Relaxed structures from a DFT study of a Ga vacancy near the interface of Al2O3 on Ga-terminated GaAs(001)

They can include metastable forms and reference structures, such as a clean host or a free molecule. Learned potentials proposed many of the starting structures, and made any amorphous part.

A periodic cell (Al56As48Ga55H2O95, charge +2, net moment 1 μB), relaxed in r2SCAN:
256
Lattice="11.3358 0 0 0 11.3358 0 -0.0466 0.1965 31.2178" pbc="T T T"
Ga 8.166 2.744 0.249
Ga 8.666 8.704 0.159
Ga 2.578 8.825 0.229
O 1.724 4.087 0.276
Ga 5.798 5.512 0.319
Ga 0.137 11.257 0.307
Ga 5.276 0.473 0.484
Ga 2.875 2.906 0.98
As 9.826 4.291 1.371
As 1.27 7.151 1.463
As 7.076 7.268 1.484
As 4.115 10.054 1.699
As 9.908 10.058 1.736
As 1.355 1.327 1.909
As 6.978 1.459 1.87
As 4.383 4.444 1.95
Ga 8.479 5.74 2.896
Ga 11.241 2.972 2.962
Ga 2.71 5.85 3.015
Ga 11.316 8.535 3.034
Ga 5.628 8.608 2.99
Ga 8.469 0.046 3.182
Ga 5.723 2.97 3.314
Ga 2.807 11.347 3.287
As 1.355 4.349 4.426
As 9.875 7.122 4.427
As 4.188 7.222 4.447
As 9.878 1.564 4.484
As 7.026 9.956 4.519
As 4.233 1.506 4.598
As 7.164 4.431 4.552
As 1.351 9.916 4.57
Ga 11.29 0.102 5.886
Ga 2.77 2.954 5.911
Ga 5.625 5.803 5.875
Ga 11.302 5.75 5.878
Ga 8.48 8.535 5.89
Ga 5.661 0.08 5.965
Ga 8.511 2.955 5.951
Ga 2.818 8.574 5.96
As 1.374 1.507 7.321
As 7.095 1.52 7.339
As 4.234 4.356 7.301
As 1.388 7.146 7.331
As 7.047 7.167 7.337
As 9.891 10 7.293
As 9.931 4.344 7.353
As 4.231 10.002 7.358
Ga 2.811 0.098 8.747
Ga 8.509 0.085 8.738
Ga 5.654 2.934 8.74
Ga 8.48 5.75 8.748
Ga 2.829 5.757 8.736
Ga -0.014 8.607 8.735
Ga 11.308 2.905 8.772
Ga 5.659 8.602 8.775
As 4.259 1.487 10.143
As 1.418 4.321 10.124
As 9.889 7.192 10.134
As 7.108 10.021 10.147
As 9.912 1.475 10.199
As 7.1 4.316 10.177
As 4.22 7.184 10.159
As 1.398 10.031 10.174
Ga 2.816 2.888 11.523
Ga -0.002 5.768 11.492
Ga 8.463 2.854 11.638
Ga 5.728 5.842 11.559
Ga 8.454 8.576 11.609
Ga 2.874 8.664 11.621
Ga 5.656 11.363 11.598
Ga 0.002 0.083 11.654
As 4.262 4.324 12.844
As 9.96 4.343 12.908
As 1.333 7.214 12.941
As 1.507 1.48 13.03
As 6.961 7.327 13.035
As 9.927 9.966 13.049
As 7.03 1.44 13.084
As 4.405 9.905 13.059
Ga 2.933 5.862 14.106
Ga 8.47 5.804 14.206
Ga 5.519 2.921 14.386
Ga 0.116 3.026 14.367
Ga -0.008 8.575 14.529
Ga 3.027 11.379 14.465
Ga 8.556 11.39 14.48
As 7.018 4.426 15.531
As 10.026 1.591 15.807
As 9.809 7.021 15.822
As 1.663 9.881 15.807
As 4.135 1.642 15.974
As 1.511 4.431 16.143
As 7.395 10.149 16.322
As 3.312 6.291 16.391
Ga 8.282 2.937 16.902
Ga 0.297 0.159 16.982
Ga 5.582 5.535 17.139
Ga 5.844 0.464 17.259
Ga 0.094 6.012 17.396
Ga 8.117 7.898 17.36
Ga 2.4 2.67 17.702
O 7.03 1.843 17.871
O 6.519 7.06 17.874
Ga 2.467 8.607 17.883
O 0.744 7.728 17.969
O 1.321 1.195 18.227
H 5.247 4.384 18.162
O 11.142 10.42 18.431
O 8.706 3.761 18.462
O 4.234 8.399 18.524
O 4.749 11.302 18.674
O 9.306 7.974 18.879
Al 10.937 8.736 18.853
O 2.823 3.876 19.039
O 11.234 5.093 18.966
O 2.311 9.976 19.291
Al 7.534 2.446 19.517
Al 5.733 7.59 19.505
Al 1.084 11.271 19.621
Al 10.019 3.885 19.705
Al 4.098 9.766 19.741
Al 5.183 0.821 20.124
O 6.395 3.753 20.149
Al 4.372 4.058 20.102
O 4.83 6.01 20.128
Al 1.363 4.763 20.172
O 6.078 9.34 20.228
O 6.899 0.777 20.286
O 9.136 2.308 20.287
O 1.852 6.634 20.287
O 0.337 3.171 20.368
O 7.255 6.881 20.373
Al 8.793 7.661 20.621
O 11.231 8.607 20.605
O 4.317 2.242 20.723
Al 7.228 5.179 20.837
O 10.862 11.264 20.784
O 9.03 4.923 20.876
O 1.827 0.87 21.039
Al 3.439 6.675 21.049
O 3.949 8.403 21.084
O 8.674 9.345 21.124
Al 7.283 10.493 21.146
O 4.279 11.006 21.173
O 3.038 4.674 21.297
Al 9.717 1.131 21.355
Al 0.533 7.092 21.415
Al 10.323 9.808 21.632
Al 0.88 2.21 21.698
O 0.282 5.31 21.663
Al 3.366 1.169 21.842
O 9.825 7.129 22.075
O 8.539 0.229 22.198
Al 4.966 9.275 22.296
Al 9.968 5.263 22.421
O 6.732 5.218 22.541
O 10.74 1.843 22.626
O 2.148 2.737 22.841
O 6.428 10.32 22.783
O 3.521 6.583 22.914
O 1.01 7.69 23.023
O 6.012 7.873 23.027
Al 2.944 4.471 23.055
O 6.644 2.104 23.252
O 8.995 3.85 23.316
Al 5.358 6.189 23.345
O 10.709 9.685 23.35
O 3.965 0.824 23.468
Al 7.202 3.789 23.513
O 4.598 4.388 23.623
O 3.659 9.398 23.585
Al 7.631 0.337 23.734
Al 10.61 7.614 23.849
Al 2.593 7.91 23.827
Al 9.816 2.455 24.015
O 10.62 5.819 24.043
Al 7.129 8.827 24.09
O 1.463 0.681 24.295
Al 5.313 1.605 24.277
O 8.216 10.175 24.538
Al 0.348 10.663 24.491
Al 3.04 10.889 24.479
Al 1.515 2.565 24.639
O 1.997 4.441 24.579
O 8.742 7.799 24.687
O 8.732 1.379 24.828
O 11.134 3.077 24.971
O 1.728 9.674 25.035
O 5.274 6.284 25.093
O 6.398 0.48 25.198
O 6.788 4.203 25.159
Al 4.981 4.449 25.416
Al 10.856 4.798 25.417
O 4.651 2.64 25.509
O 2.289 7.174 25.492
Al 9.443 9.386 25.511
O 10.982 8.162 25.59
O 6.089 8.946 25.613
O 10.57 10.779 25.834
O 3.962 11.383 25.948
Al 2.224 5.453 26.044
O 9.372 5.126 26.337
Al 1.296 8.453 26.263
Al 7.772 1.147 26.414
O 2.013 2.3 26.391
Al 5.836 7.33 26.355
Al 5.631 10.513 26.371
Al 8.946 7.089 26.513
Al 3.689 1.723 26.612
Al 7.586 4.564 26.71
O 3.736 4.852 26.662
O 0.605 5.227 26.761
O 7.321 6.496 26.824
O 7.916 2.778 27.034
O 8.842 8.904 27.102
O 4.593 7.221 27.593
Al 10.524 11.088 27.564
O 6.666 11.488 27.605
O 9.058 0.68 27.809
Al 0.853 2.294 27.794
O 6.04 4.515 27.806
O 2.077 9.005 27.772
O 4.822 9.826 27.851
O 0.69 0.548 28.029
O 10.666 3.155 28
O 9.931 6.911 28.006
Al 10.393 5.168 28.109
O 4.346 1.674 28.222
Al 4.502 5.527 28.273
Al 9.005 2.65 28.427
Al 3.738 8.528 28.4
O 10.998 9.69 28.505
O 8.626 4.506 28.758
Al 9.643 8.544 28.764
Al 4.827 11.306 28.771
Al 1.416 10.35 28.917
O 1.851 2.828 29.144
O 3.042 5.363 29.152
Al 7.688 11.452 29.211
Al 6.951 4.86 29.29
O 3.019 11.285 29.3
Al 3.137 1.714 29.541
O 0.099 5.342 29.59
O 5.693 6.045 29.731
O 8.421 9.84 29.716
Al 1.709 4.567 29.813
O 8.28 1.846 29.88
O 3.531 8.47 30.083
O 6.009 11.446 30.083
H 10.774 0.972 30.405
O 9.785 7.727 30.477
O 1.168 10.135 30.704
O 6.905 4.229 30.931
O 3.95 1.972 31.061
Ga 10.857 6.267 31.13

A periodic cell (Al56As48Ga55H2O95, charge +2, net moment 1 μB), relaxed in r2SCAN:
256
Lattice="11.3358 0 0 0 11.3358 0 -0.0466 0.1965 31.2178" pbc="T T T"
Ga 8.661 8.7 0.195
Ga 8.156 2.739 0.283
O 1.744 4.103 0.275
Ga 2.569 8.813 0.257
Ga 0.128 11.249 0.336
Ga 5.781 5.506 0.352
Ga 5.262 0.471 0.508
Ga 2.867 2.909 1
As 9.817 4.284 1.405
As 1.265 7.143 1.499
As 7.065 7.263 1.509
As 4.105 10.05 1.721
As 9.901 10.056 1.769
As 1.345 1.331 1.929
As 6.968 1.448 1.897
As 4.373 4.437 1.987
Ga 8.469 5.736 2.927
Ga 11.232 2.964 3.001
Ga 5.618 8.608 3.015
Ga 2.703 5.841 3.059
Ga 11.31 8.531 3.068
Ga 8.461 0.043 3.217
Ga 5.718 2.963 3.346
Ga 2.796 11.346 3.307
As 9.867 1.559 4.528
As 1.343 4.34 4.471
As 9.868 7.116 4.46
As 4.185 7.224 4.483
As 4.223 1.5 4.626
As 7.156 4.428 4.586
As 1.344 9.919 4.602
As 7.014 9.954 4.553
Ga 11.287 0.096 5.918
Ga 2.764 2.94 5.94
Ga 11.29 5.745 5.912
Ga 5.621 5.803 5.901
Ga 8.469 8.529 5.909
Ga 5.652 0.082 5.994
Ga 8.504 2.955 5.985
Ga 2.814 8.577 5.986
As 4.224 4.358 7.327
As 9.88 9.988 7.321
As 1.373 1.493 7.368
As 7.074 1.532 7.384
As 9.914 4.348 7.404
As 1.384 7.146 7.366
As 7.049 7.162 7.379
As 4.228 10.003 7.399
Ga 8.503 0.084 8.737
Ga 11.313 8.597 8.749
Ga 2.806 0.086 8.784
Ga 11.306 2.905 8.786
Ga 5.636 2.959 8.768
Ga 2.819 5.743 8.754
Ga 8.471 5.747 8.793
Ga 5.662 8.599 8.787
As 4.242 1.512 10.185
As 9.9 1.468 10.207
As 1.41 4.325 10.17
As 4.22 7.18 10.187
As 9.905 7.181 10.197
As 1.389 9.996 10.216
As 7.101 10.029 10.174
As 7.056 4.35 10.255
Ga 0.013 0.1 11.638
Ga 5.688 0.094 11.573
Ga 2.788 2.893 11.568
Ga 8.462 2.851 11.614
Ga 0.006 5.744 11.563
Ga 5.641 5.836 11.626
Ga 2.823 8.575 11.619
Ga 8.543 8.666 11.582
As 9.962 4.269 12.939
As 4.223 4.335 12.97
As 7.177 7.242 13.043
As 4.288 10.001 12.953
As 1.439 1.504 13.075
As 7.055 1.456 13.096
As 1.396 7.138 13.088
As 9.977 9.976 13.073
Ga 2.556 5.397 14.323
Ga 8.541 5.649 14.289
Ga 5.568 2.93 14.41
Ga 2.957 11.403 14.374
Ga 0 2.948 14.456
Ga -0.019 8.529 14.549
Ga 8.541 11.356 14.457
As 5.854 8.426 14.764
As 6.915 4.513 15.654
As 9.927 1.5 15.838
As 1.657 9.885 15.78
As 4.199 1.527 15.879
As 9.859 6.982 15.864
As 1.396 4.245 16.089
As 7.299 9.972 16.13
Ga 5.631 6.517 16.452
H 4.108 6.167 16.574
Ga 8.236 2.939 16.886
Ga 0.303 0.163 16.994
Ga 5.856 0.38 17.224
Ga 0.18 5.979 17.39
Ga 8.255 7.999 17.388
Ga 2.625 2.543 17.558
O 7.047 1.757 17.844
O 6.615 7.228 17.895
Ga 2.485 8.771 17.876
O 0.876 7.704 17.98
O 1.376 1.19 18.2
O 11.21 10.389 18.448
O 8.72 3.712 18.454
O 4.217 8.391 18.481
O 3.408 3.676 18.706
O 4.777 11.288 18.678
O 9.404 7.969 18.915
Al 11.046 8.702 18.889
O 11.244 5.112 18.997
O 2.356 10.013 19.32
Al 7.547 2.404 19.479
Al 5.762 7.573 19.506
Al 1.11 11.297 19.615
Al 10.008 3.868 19.703
Al 4.153 9.751 19.737
O 6.386 3.749 20.038
Al 5.196 0.81 20.137
Al 4.429 3.966 20.097
O 4.842 5.982 20.122
O 6.092 9.329 20.2
O 6.914 0.761 20.288
O 9.13 2.305 20.302
Al 1.219 4.846 20.329
O 0.355 3.196 20.388
O 1.789 6.645 20.366
O 7.278 6.87 20.363
Al 8.805 7.665 20.623
O 11.278 8.643 20.652
O 4.374 2.209 20.833
Al 7.222 5.158 20.792
O 10.863 11.294 20.782
O 9.027 4.908 20.878
O 1.842 0.873 21.039
Al 3.431 6.67 20.993
O 3.972 8.38 21.057
O 8.684 9.349 21.119
O 2.948 4.585 21.172
Al 7.284 10.478 21.153
O 4.299 10.973 21.18
Al 9.704 1.134 21.376
Al 0.48 7.128 21.502
Al 10.328 9.838 21.643
Al 0.882 2.196 21.709
O 0.239 5.322 21.766
Al 3.377 1.128 21.864
O 9.827 7.134 22.074
O 8.536 0.218 22.216
Al 4.941 9.261 22.309
O 6.722 5.18 22.5
Al 9.905 5.262 22.464
O 10.73 1.86 22.632
O 6.424 10.287 22.786
O 2.139 2.729 22.852
O 3.476 6.526 22.853
Al 2.917 4.462 22.997
O 5.995 7.851 23.016
O 0.978 7.685 23.097
O 6.624 2.072 23.258
O 8.961 3.838 23.327
Al 5.345 6.161 23.3
O 10.702 9.705 23.361
O 3.953 0.765 23.482
Al 7.168 3.762 23.509
O 4.582 4.366 23.552
O 3.623 9.355 23.588
Al 7.627 0.336 23.755
Al 2.586 7.856 23.837
Al 10.575 7.621 23.907
Al 9.807 2.456 24.031
O 10.55 5.826 24.08
Al 7.107 8.829 24.089
O 1.443 0.685 24.305
Al 5.292 1.568 24.287
Al 0.328 10.669 24.524
Al 3.015 10.864 24.506
O 2.011 4.448 24.564
O 8.197 10.171 24.556
Al 1.509 2.578 24.651
O 8.73 7.804 24.696
O 8.722 1.38 24.841
O 11.123 3.095 24.975
O 5.212 6.274 25.046
O 6.737 4.191 25.149
O 1.707 9.692 25.083
O 6.387 0.471 25.213
Al 4.926 4.434 25.366
O 4.595 2.629 25.476
Al 10.813 4.801 25.451
O 2.281 7.167 25.507
O 10.964 8.174 25.625
O 6.053 8.937 25.601
Al 9.415 9.389 25.551
O 10.539 10.784 25.859
O 3.952 11.374 25.96
Al 2.208 5.439 26.054
Al 5.783 7.313 26.322
Al 1.286 8.449 26.287
Al 7.762 1.137 26.438
O 1.991 2.304 26.404
O 9.328 5.115 26.366
Al 5.619 10.502 26.394
Al 8.897 7.081 26.543
Al 3.666 1.717 26.62
Al 7.534 4.55 26.71
O 3.732 4.837 26.651
O 0.586 5.229 26.764
O 7.267 6.48 26.785
O 7.894 2.775 27.043
O 8.8 8.889 27.126
O 4.574 7.21 27.588
Al 10.512 11.092 27.591
O 6.661 11.472 27.617
O 9.045 0.685 27.826
Al 0.834 2.293 27.813
O 6.027 4.501 27.831
O 2.063 8.992 27.798
O 4.805 9.815 27.867
O 0.681 0.545 28.047
O 10.644 3.152 28.012
O 9.879 6.9 28.033
O 4.327 1.663 28.227
Al 10.345 5.159 28.154
Al 4.488 5.516 28.277
Al 8.98 2.644 28.448
Al 3.725 8.51 28.421
O 10.977 9.682 28.515
O 8.608 4.491 28.799
Al 9.618 8.541 28.796
Al 4.796 11.292 28.795
Al 1.401 10.339 28.943
O 2.991 5.387 29.099
O 1.84 2.832 29.153
Al 7.666 11.445 29.24
Al 6.927 4.836 29.324
O 2.999 11.284 29.319
Al 3.122 1.714 29.557
O 0.073 5.339 29.612
O 8.408 9.836 29.74
Al 1.693 4.577 29.814
O 5.656 6.016 29.753
O 8.256 1.838 29.899
O 3.524 8.468 30.104
O 5.987 11.439 30.097
H 10.767 0.952 30.421
O 9.778 7.726 30.503
O 1.154 10.121 30.725
O 6.886 4.218 30.965
O 3.94 1.973 31.072
Ga 10.848 6.262 31.169

A periodic cell (Al56As48Ga55H2O95, charge +2, net moment 1 μB), relaxed in r2SCAN:
256
Lattice="11.3358 0 0 0 11.3358 0 -0.0466 0.1965 31.2178" pbc="T T T"
Ga 8.665 8.688 0.186
Ga 8.164 2.723 0.273
O 1.748 4.081 0.278
Ga 5.795 5.482 0.345
Ga 2.57 8.803 0.255
Ga 0.132 11.239 0.337
Ga 5.271 0.452 0.507
Ga 2.873 2.889 1.004
As 9.821 4.269 1.406
As 1.268 7.128 1.496
As 7.071 7.246 1.505
As 4.112 10.031 1.725
As 9.905 10.04 1.765
As 1.35 1.313 1.935
As 6.976 1.435 1.892
As 4.382 4.42 1.982
Ga 8.472 5.722 2.928
Ga 11.237 2.947 3.005
Ga 5.624 8.584 3.02
Ga 2.709 5.824 3.054
Ga 11.312 8.515 3.067
Ga 8.466 0.028 3.216
Ga 5.723 2.946 3.345
Ga 2.803 11.328 3.312
As 9.872 1.54 4.533
As 1.352 4.325 4.474
As 9.871 7.102 4.464
As 4.187 7.199 4.49
As 4.229 1.484 4.632
As 7.158 4.412 4.589
As 1.347 9.9 4.604
As 7.023 9.936 4.554
Ga 11.293 0.078 5.926
Ga 2.769 2.923 5.949
Ga 11.296 5.731 5.913
Ga 5.621 5.775 5.914
Ga 8.476 8.516 5.921
Ga 5.657 0.06 5.995
Ga 8.506 2.939 5.987
Ga 2.813 8.555 5.989
As 9.895 9.972 7.343
As 1.377 1.476 7.379
As 7.08 1.508 7.385
As 4.227 4.328 7.355
As 9.918 4.333 7.401
As 1.384 7.129 7.376
As 7.046 7.149 7.382
As 4.228 9.983 7.397
Ga 8.512 0.076 8.75
Ga 2.814 0.064 8.79
Ga 5.638 2.907 8.79
Ga 11.306 2.893 8.791
Ga 2.814 5.727 8.768
Ga 8.475 5.735 8.785
Ga -0.009 8.58 8.779
Ga 5.653 8.581 8.792
As 4.245 1.452 10.229
As 9.906 1.462 10.226
As 1.406 4.305 10.18
As 7.066 4.325 10.236
As 4.215 7.168 10.2
As 9.898 7.164 10.205
As 7.101 10.013 10.174
As 1.419 9.987 10.251
Ga 2.787 2.874 11.577
Ga 8.463 2.856 11.626
Ga 0.012 5.737 11.572
Ga 5.626 5.771 11.6
Ga 8.536 8.656 11.584
Ga 5.728 11.391 11.625
Ga 0.017 0.088 11.656
Ga 2.814 8.531 11.673
As 4.189 4.33 12.949
As 9.946 4.289 12.954
As 7.095 7.248 13
As 1.458 1.481 13.092
As 7.048 1.473 13.123
As 1.386 7.115 13.098
As 4.338 9.937 13.09
As 9.955 9.981 13.077
Ga 8.523 5.719 14.277
Ga 5.512 2.941 14.398
Ga 2.967 0.102 14.491
Ga 0.03 2.979 14.453
Ga 2.818 5.649 14.459
Ga -0.013 8.542 14.525
Ga 8.529 11.369 14.471
As 5.686 8.434 14.693
As 6.911 4.519 15.61
As 9.922 1.528 15.826
As 1.635 9.891 15.808
As 9.838 7.03 15.855
As 4.145 1.649 15.986
As 1.414 4.329 16.012
As 7.206 10.014 16.08
Ga 5.527 6.274 16.643
Ga 8.227 2.954 16.889
Ga 0.262 0.172 17.002
Ga 5.828 0.425 17.22
H 4.126 5.919 17.177
Ga 0.163 5.976 17.354
Ga 8.211 8.045 17.359
Ga 2.408 2.691 17.637
O 7.032 1.784 17.842
O 6.577 7.254 17.847
Ga 2.456 8.768 17.904
O 0.847 7.704 17.964
O 1.311 1.212 18.22
O 11.187 10.384 18.445
O 8.7 3.727 18.457
O 4.203 8.418 18.474
O 4.761 11.302 18.67
O 11.251 5.081 18.941
O 9.359 7.983 18.889
Al 11.009 8.694 18.865
O 2.906 3.868 18.979
O 2.341 10.023 19.337
Al 7.536 2.424 19.481
Al 5.729 7.606 19.497
Al 1.084 11.298 19.628
Al 10.015 3.881 19.694
Al 4.151 9.775 19.731
O 6.335 3.762 20.006
Al 5.188 0.826 20.123
Al 4.345 4.021 20.139
O 4.826 5.973 20.088
Al 1.347 4.766 20.177
O 6.107 9.362 20.158
O 6.902 0.787 20.283
O 9.124 2.311 20.296
O 1.849 6.622 20.311
O 7.243 6.881 20.339
O 0.347 3.167 20.361
Al 8.786 7.653 20.612
O 11.268 8.602 20.622
O 4.319 2.229 20.759
O 8.998 4.922 20.849
Al 7.183 5.167 20.774
O 10.855 11.269 20.778
Al 3.452 6.657 21.029
O 4.035 8.368 21.04
O 1.824 0.874 21.052
O 8.679 9.339 21.113
Al 7.286 10.488 21.135
O 4.295 10.996 21.17
O 3.011 4.643 21.295
Al 9.706 1.129 21.36
Al 0.526 7.078 21.436
Al 10.331 9.802 21.624
Al 0.875 2.213 21.708
O 0.25 5.298 21.652
Al 3.367 1.138 21.852
O 9.81 7.121 22.065
O 8.529 0.221 22.196
Al 4.965 9.25 22.321
Al 9.933 5.254 22.41
O 6.689 5.173 22.486
O 10.73 1.847 22.625
O 6.427 10.294 22.77
O 2.132 2.732 22.862
O 3.515 6.577 22.894
O 0.997 7.662 23.044
O 6.016 7.848 23.031
Al 2.922 4.455 23.065
O 6.622 2.086 23.249
O 8.97 3.837 23.296
Al 5.346 6.166 23.342
O 10.71 9.678 23.342
O 3.955 0.796 23.475
Al 7.179 3.772 23.499
O 4.578 4.377 23.625
O 3.638 9.374 23.572
Al 7.626 0.319 23.738
Al 2.579 7.885 23.84
Al 10.591 7.599 23.86
Al 9.8 2.453 24.014
O 10.592 5.802 24.035
Al 7.132 8.803 24.102
O 1.45 0.667 24.303
Al 5.303 1.58 24.288
O 8.214 10.158 24.538
Al 0.338 10.647 24.499
Al 3.026 10.872 24.489
O 1.978 4.44 24.59
Al 1.497 2.556 24.654
O 8.734 7.784 24.691
O 8.723 1.367 24.823
O 11.116 3.073 24.973
O 1.72 9.657 25.04
O 6.78 4.198 25.147
O 5.259 6.273 25.088
O 6.393 0.458 25.198
Al 4.972 4.433 25.421
Al 10.843 4.795 25.422
O 4.641 2.623 25.513
O 2.283 7.159 25.504
Al 9.433 9.371 25.529
O 10.973 8.149 25.595
O 6.078 8.932 25.614
O 10.562 10.762 25.844
O 3.955 11.369 25.951
Al 2.212 5.439 26.066
O 9.358 5.119 26.338
Al 1.286 8.439 26.276
Al 7.77 1.128 26.421
O 2 2.288 26.4
Al 5.821 7.315 26.357
Al 5.625 10.498 26.386
Al 8.931 7.071 26.531
Al 3.678 1.709 26.623
Al 7.574 4.549 26.713
O 3.73 4.834 26.661
O 0.588 5.221 26.768
O 7.304 6.481 26.822
O 7.906 2.763 27.029
O 8.829 8.884 27.113
O 4.586 7.208 27.599
Al 10.52 11.074 27.576
O 6.668 11.467 27.607
O 9.055 0.67 27.81
Al 0.842 2.279 27.811
O 6.025 4.499 27.802
O 2.066 8.991 27.782
O 4.808 9.812 27.86
O 0.684 0.533 28.041
O 10.654 3.142 28.006
O 9.915 6.895 28.022
Al 10.377 5.152 28.128
O 4.332 1.652 28.233
Al 4.484 5.513 28.28
Al 8.991 2.632 28.432
Al 3.725 8.51 28.413
O 10.988 9.672 28.513
O 8.604 4.488 28.753
Al 9.631 8.529 28.787
Al 4.802 11.283 28.794
Al 1.405 10.33 28.94
O 2.989 5.382 29.106
O 1.846 2.819 29.151
Al 7.675 11.434 29.227
Al 6.928 4.826 29.299
O 3.003 11.271 29.317
Al 3.126 1.7 29.56
O 0.075 5.319 29.612
O 5.656 5.995 29.747
O 8.415 9.824 29.73
Al 1.696 4.561 29.818
O 8.267 1.829 29.885
O 3.517 8.466 30.094
O 5.997 11.427 30.093
H 10.772 0.949 30.426
O 9.781 7.712 30.495
O 1.157 10.113 30.725
O 6.905 4.206 30.943
O 3.945 1.953 31.075
Ga 10.848 6.246 31.163
